{"compound": "gaseous MoCl5(py)⁺", "system": "singlet, cation of: pentachloro(pyridine)molybdenum", "method": "ωB97X-D3(BJ)", "Hirshfeld charge on Mo [e]": 0.77, "lowest Hirshfeld (stockholder) charge at any one chlorine centre [e]": -0.03, "highest Hirshfeld charge on any Cl atom [e]": 0.04, "Hirshfeld charge on the pyridine ligand [e]": 0.32}